r²SCAN gives Ba4LaIr3O12 (C2/m) a mean Bader basin volume (Ba) of 23.6 Å³, a mean Bader basin volume (La) of 17.4 Å³, a mean Bader basin volume (Ir) of 11.5 Å³ and a mean Bader basin volume (O) of 13.4 Å³.
r²SCAN gives Y₃Cu₅ (Cmcm) an electrons per atom (filled shells, Y 4d) of 2.2, a band centre from the Fermi level (filled shells, Y 4d) of -2.18 eV, an electrons per atom (filled shells, Cu 3d) of 9.7 and a band centre from the Fermi level (filled shells, Cu 3d) of -3.29 eV.
r²SCAN predicts that TiNi12Ga3 (P4/mmm) has a plasma frequency of 2.74 eV, a rms Fermi velocity of 2.32 ×10⁵ m/s, a resistivity times mean free path of 18.7 ×10⁻¹⁶ Ω m², a lowest plasma frequency of 2.22 eV, a highest plasma frequency of 2.96 eV and a resistivity times mean free path along best axis of 16.1 ×10⁻¹⁶ Ω m².
HSE06 gives NaAcCl₄ (I4₁/amd) a calculated least direct gap of 6.01 eV, a calculated band gap with spin-orbit coupling of 5.85 eV and a calculated least direct gap with spin-orbit coupling of 6.01 eV.
r²SCAN predicts that GdCoIn5 (P4/mmm) has a states at the Fermi level of 0.33 per eV per atom.
r²SCAN predicts that SrAgGe (Imm2) has a mean Bader charge (Sr) of 1.36 e, a mean Bader charge (Ag) of -0.56 e and a mean Bader charge (Ge) of -0.80 e.
r²SCAN predicts that Ni₃RhGa₄ (I4/mmm) has an electrons per atom (filled shells, Ni 3d) of 8.9, a band centre from the Fermi level (filled shells, Ni 3d) of -2.18 eV, an electrons per atom (filled shells, Rh 4d) of 8.4, a band centre from the Fermi level (filled shells, Rh 4d) of -3.20 eV, an electrons per atom (filled shells, Ga 4s) of 1.0 and a band centre from the Fermi level (filled shells, Ga 4s) of -7.98 eV.
r2SCAN shifted to the HSE06 gap gives AgCuSe (Cmcm) a refractive index at long wavelengths of 3.25, an electronic permittivity of 10.5, a refractive index at 589 nm of 3.33, a birefringence at long wavelengths of 0.681, a birefringence at 589 nm of 0.436 and an onset of direct absorption at 1 per μm of 1.09 eV.